Simulation summary

Formula, Space group, System, Method, Result, lab value
Sr₂Cu₂ZrS₅, C2/m, -, r²SCAN, volume 20.7 A^3/atom, -
ZrNi₂Rh, P4/mmm, -, r²SCAN, formation energy per atom -0.55 eV atom⁻¹, -
Sr4PtO6, R-3c, (11-20) surface, r2SCAN+rVV10, surface energy per unit area 1.09 J/m^2, -
Rb2MnAs2, Ibam, -, r²SCAN, formation energy per atom -0.52 eV atom⁻¹, -
Ba₂PbO₄, Pbam, -, r²SCAN, ρ_calc 7.23 g/cc; decomposition energy ΔEd (compound minus competing phases) 65 meV/atom; atomisation energy per atom 4.74 eV atom⁻¹, "Ba2PbO4 (tetragonal, I4/mmm): density = 7.34 g/cm³"
MgZr₂Be₂, P4/mbm, (101) slab, r²SCAN, surface energy per unit area 1.98 J/m^2, -
LaNiZn, P-62m, -, r²SCAN, total magnetic moment per atom 0.00 Bohr magnetons per atom, -
La₂₄GaTi₇O₄₈, Cm, -, HSE, volume 16.0 A^3/atom, -
La₅RuSn₂, Pbam, -, r2SCAN+rVV10, ρ_calc 6.84 g/cc; decomposition energy ΔEd (compound minus competing phases) -34 meV/atom; atomisation energy per atom 5.06 eV atom⁻¹; density of states at the Fermi level 0.86 per eV per atom, -
Hf₁₁N₁₂, P1̄, (12̄0) slab, r²SCAN, surface energy per unit area 1.81 J/m^2, -
PbS₂, I4/mcm, -, HSE, calculated energy gap 0.45 eV, -
Sc₃Mg₃In₂, Pm, -, r²SCAN, total magnetic moment per atom 0.00 Bohr magnetons per atom, -